r2SCAN+rVV10 on rescaled rev-vdW-DF2 geometries run on inward diffusive transport of H at the mixed Si–Ti termination of TiSi(210), axes b < c < a, the most weakly bound atom of an adsorbed layer of 10.3 H atoms/nm² (10 per cell), with the others left on the surface, from its most stable site up to 2.15 Å deep to that 2.15 to 4.3 Å deep (remark: not checked against measurements; the saddle leads to a state with another adatom moved) finished: overall activation energy (no ZPE) = 0.91 eV
r2SCAN on r2SCAN+rVV10 geometries run on NH2/H-terminated GaN(10-10) (one NH2 on each top-layer Ga, one H on each top-layer N), N atom (in CH5GaN; bonded to 2 H and Ga; accepting 2 H bonds from N) of the adsorbed product of the step N-GaMe2* + NH3 → N-GaMe(NH2)* + CH4 (earlier: GaMe3 binds at N-H and loses Me as CH4), adsorbed at an areal density of 1.01/nm² (remark: the product may have lower forms) finished: Bader atomic charge q(N) in the electronic ground state = -1.38 e, final-state Bader charge of N, including the core-hole charge = -1.27 e, change in adsorbate Bader electron population from the ground state to the core-hole state (overestimates electron transfer) = 0.24
DFT-PBEsol run on Al (Fm-3m), randomly placed Mg atoms on Al sites, 5.8 per 100 lattice sites finished: density of states at the Fermi level = 0.40 states/(eV atom)
HISS run on interstitial O in amorphous In-Ga-Zn oxide (In:Ga:Zn = 5:1:6), at a site where it rests at charge 0 as a peroxide ion, with O bonded to Ga at 1.88 Å, In at 2.37 Å, and O bonded to Zn at 2.01 Å, Zn at 2.12 Å, In at 2.36 Å, Fermi level at the conduction band minimum, against ½O2 (remark: a learned potential made the glass; not checked against measurements, and a related check on crystals missed; a single hole may be bound too weakly; one site in one model; includes a lasting rearrangement of the glass) finished: formation energy of the defect in the -1 charge state = 0.07 eV
PBEsol on HSE06 geometries run on Ge (germanium), Ag_{Ge}, at the measured lattice, charge -2, spin 1/2, about Cs symmetry, nucleus: Ge with 3 Ge at 2.43 to 2.45 Å and 1 Ag at 2.48 Å, with the most spin (remark: probably depends on the cell's size; sensitive to the k-mesh) finished: local spin population from Voronoi analysis = 0.157 electrons
HSE06 (partly with r2SCAN force constants) + T-matrix and Boltzmann transport run on 3C-SiC (F-43m), In on C's site, charge +1, 2 unpaired electrons, no free-carrier scattering, 1e20 defects/cm³ (remark: the same calculation in r2SCAN missed its lab check on dopants that give free carriers; the defect's scattering is probably a little low; leaves out scattering by the defect's spin or reorientation; rough, as its electronic state depends on the k-points) finished: ⟨τph-def⁻¹⟩ at 2 THz (IFC perturbation only) = 1.1 ns⁻¹, ⟨τph-def⁻¹⟩ at 3 THz (IFC perturbation only) = 8.2 ns⁻¹, ⟨τph-def⁻¹⟩ at 4 THz (IFC perturbation only) = 54 ns⁻¹, ⟨τph-def⁻¹⟩ at 6 THz (IFC perturbation only) = 350 ns⁻¹, ⟨τph-def⁻¹⟩ at 8 THz (IFC perturbation only) = 230 ns⁻¹, ⟨τph-def⁻¹⟩ at 12 THz (IFC perturbation only) = 150 ns⁻¹
r2SCAN+rVV10 run on initially bare m-WO3(001) after substitution of 5.5 O/nm² by 2 Cl per O removed, simulation cell with a 1.08 nm² cross-section parallel to the surface (remark: a rebuilt layer, which a real surface needn't reach) finished: avg. Bader partial charge, added Cl on 1 W = -0.46 e, mean Cl-W bond length for added chlorine bonded to 1 W = 2.290 Å
transition-state theory with Eckart tunneling on PBE0-D3(BJ)//ωB97X-D3(BJ) run on gas-phase abstraction Rh(MeCp)(chd) + NH2 → Rh(cyclo[C(CH2)CHCHCHCH])(chd) + NH3, chd: 1,3-cyclohexadiene (remark: not checked against measurements) finished: base-10 logarithm of the limiting high-pressure rate constant k∞ in cm³ molecule⁻¹ s⁻¹ at 100 °C = -14.6, base-10 logarithm of the limiting high-pressure rate constant k∞ in cm³ molecule⁻¹ s⁻¹ at 200 °C = -14.5, base-10 logarithm of the limiting high-pressure rate constant k∞ in cm³ molecule⁻¹ s⁻¹ at 300 °C = -14.3, base-10 logarithm of the limiting high-pressure rate constant k∞ in cm³ molecule⁻¹ s⁻¹ at 400 °C = -14.2
a mean-field microkinetic model on RPBE//rev-vdW-DF2 (worse than guessing on published processes) run on rhodium thermal ALD on the Rh(100) surface by alternating Rh(CH2CHCH2)3 and O2 pulses, doses: 10 Pa for 2 s then 100 Pa for 10 s, with 5 s purges (remark: this model missed its lab check; the precursor already loosens a ligand as it lands; the model has no sink for the precursor's carbon, so any that stays limits growth; saturation is unsure, as dense layers rebuild the surface; self-limited growth) finished: net number of Rh atoms deposited per unit area per cycle at 100 °C = 1.1 atoms/nm², net number of Rh atoms deposited per unit area per cycle at 200 °C = 1.7 atoms/nm², net number of Rh atoms deposited per unit area per cycle at 300 °C = 1.4 atoms/nm²
rev-vdW-DF2 run on elementary step CoCl2* → CoCl* + Cl* on CoAl(110) (Al/Co termination, CH3CH(CH2)CH3 precoverage 3.3 nm⁻²), 0.91 nm² of surface per periodic cell (remark: the saddle has no imaginary mode on a rigid slab; the barrier may be too low, as DFT didn't follow the whole path) finished: TS Co···Cl distance (bond cleavage) = 2.58 Å, net Bader charge of the adsorbate at the transition state = -1.04 e, change in forward activation energy on including zero-point energy = 0.00 eV
LAK with a full core hole on r2SCAN geometries run on amorphous indium gallium zinc oxide with an atomic ratio of In:Ga:Zn = 1:3:2, O atom (neighbours Ga at 1.89 Å (which has 4 O), Zn at 1.93 Å (3 O), Ga at 1.96 Å (5 O); 2.99 Å from the defect) at an O vacancy (charge 0; the missing O was bonded to 2 Ga and 1 Zn; nearest metals Ga at 1.5 Å, Ga at 1.6 Å, Zn at 1.9 Å, Ga at 3.5 Å and Zn at 3.5 Å), broadened by 1 eV, energy scale aligned to the experimental peak of ZnO (remark: such values missed their lab check; a learned potential made the glass) finished: photon energy at which the O K-edge absorption cross section first reaches 0.25 Mb = 531.63 eV, O K-edge absorption centroid position in the 528–548 eV window = 538.45 eV, position of the 1st of 4 absorption peaks at the O K edge = 534.8 eV, position of the 2nd of 4 oxygen K-edge absorption peaks = 537.3 eV, E_peak (O K-edge absorption, peak 3 of 4) = 539.9 eV, X-ray absorption peak energy Ep (O K edge, 4th of 4 peaks) = 543.8 eV
DFT-r2SCAN run on m-hafnium oxide, S_{O}–Si_{Hf} center, lowest-energy configuration for each charge state (remark: not checked against measurements) finished: P_min (q = 0), lowest principal value of the elastic dipole tensor Pij (P > 0 for expansion) = 4.2 eV, second-largest principal component of the elastic dipole tensor for charge state 0 (positive if the defect expands the lattice) = 8.1 eV, highest principal component of the elastic dipole tensor, P_max (charge state 0, positive for expansion of the host) = 19.2 eV
DFT-r2SCAN run on V_O near the Al2O3/4H-SiC(0001) interface, 0.8 Å into a-Al2O3 from interface 1 (a-Al2O3 on Si-face (0001) 4H-SiC) (remark: one site in one model; a metastable level in HSE06; the glass itself may hold the carrier; includes a wider rearrangement of the stack; the same calculation in HSE06 missed its lab check) finished: position of the -1/-2 charge transition level relative to the valence-band maximum of 4H-SiC = 2.08 eV
PBEsol ΔSCF on r2SCAN+rVV10 geometries run on H–Si(100)(2×1) with one Si–H bond per dimer atom, C atom (in C5H12CuNO; bonded to 3 H and N; one of 2 alike) of the adsorbed product of the step Si-H* + Cu(dmap)2 → Si-Cu(dmap)* + Hdmap (dmap = 1-dimethylamino-2-propoxo), adsorbed at an areal density of 0.85/nm² (remark: its lab check passed, but had no case like this; the product may have lower forms) finished: C 1s core-level binding energy (CLBE, from the surface's pre-adsorption vacuum level, aligned to one measured peak) = 290.58 eV
r2SCAN+rVV10 run on Co/Mg(0001) (single adatom) finished: shortest interatomic distance to Mg at the top of the lowest hopping barrier = 2.56 Å, elevation above the unadsorbed surface's outermost atom at the activated state of the easiest hop = 1.62 Å, abs(ms) of the adatom from Hirshfeld partitioning, saddle point of the lowest-barrier hop = 2.04 μ_B
rev-vdW-DF2 run on solid Fe2(C3H6Se2)(CO)6 (C3H6Se2 has SMILES [Se-]CCC[Se-]), molecular crystal, space group P21, 2 formula units per primitive cell, an ordered model of a disordered crystal finished: shortest Fe···O contact between neighbouring molecules = 3.89 Å
ωB97M-V/SMD//B3LYP-D4 with no outer waters run on the aqueous half-reaction [WO2Cl2(OH)(H2O)]⁻ + H⁺ + e⁻ ⇌ [WOCl2(OH)2(H2O)]⁻ (remark: this method missed its lab check; the method's mean absolute error on like measurements is 0.49 V) finished: standard reduction potential E° versus the standard hydrogen electrode = -0.09 V
r2SCAN molecular dynamics run on rearranged form of amorphous SiO2 with F, one impact of a neutral 50 eV Ar atom, incident along the normal, aimed at a point 0.1 Å from the highest Si atom, on a line that passes 0.89 Å from F 0.8 Å above the top and 0.10 Å from Si 0.4 Å below the top, slab at 0 K, at the moment of the greatest force on the projectile (remark: one trajectory, not a mean; a learned potential made the glass) finished: projectile force F_proj = 42.6 eV/Å, nearest-neighbour projectile–Si separation dNN = 1.54 Å, depth z of the projectile (z = 0 at the topmost host atom, z > 0 below) = -0.89 Å, kinetic energy E_kin of the bombarding particle = 11.44 eV
ωB97X-D3(BJ) run on transition state of the gas-phase oxidative addition RhCp + HF → RhHCpF, on the singlet potential energy surface finished: modulus of the imaginary frequency ω‡ = 952 1/cm, q_Hirshfeld (first reactant fragment) = 0.21 e
r2SCAN+rVV10//rev-vdW-DF2 run on atomic I adsorbed on Si-terminated Mo5Si3(110) (remark: the same calculation in rev-vdW-DF2 missed its lab check on binding energies) finished: G_ads (harmonic), 10 Pa, 200 °C = -2.14 eV, G_ads (harmonic), 10 Pa, 300 °C = -1.93 eV, G_ads (harmonic), 10 Pa, 400 °C = -1.72 eV
harmonic transition-state theory on rev-vdW-DF2 run on reaction TaH2(NH3)Cp2* → TaH2Cp2* + NH3* on N-terminated ε-TaN(10-11) (remark: this method missed its lab check on barriers; an adsorbate's ring lies on the surface, and has nearly left its metal) finished: log10(kf/s⁻¹) at 200 °C = 8.1, log10(kf/s⁻¹) at 300 °C = 9.4, log10(kf/s⁻¹) at 400 °C = 10.3, log10 of the reverse rate constant in s⁻¹ at 300 °C, per site at unit coverages = -3.7
PBEsol at r2SCAN's lattice run on AlN (aluminum nitride), C_{N}–S_{N} center, charge 0, Cs symmetry, atom: the defect's C, with 4 Al as neighbours finished: Einstein frequency along the stiffest axis (all other atoms fixed) = 767 1/cm
r2SCAN with HSE06 band edges run on zinc-blende GeSi, Nb_{Si} (remark: unreliable, as a larger cell changes the relaxation energy greatly) finished: structural relaxation energy after a defect of charge 0 captures an electron = 0.25 eV, average vibrational quantum for electron capture by a centre of charge 0 = 25 meV
r2SCAN on HSE06 geometries run on sapphire (alumina), C_{O}–Zn_{Al} center, charge -1, spin 1, about C1 symmetry, nucleus: Al with 5 O at 1.86 to 1.99 Å and 1 C at 1.94 Å, 1.94 Å from the atom with the most spin finished: e²qQ/h of ²⁷Al = -9.28 MHz, local spin population from Voronoi analysis = 0.048 electrons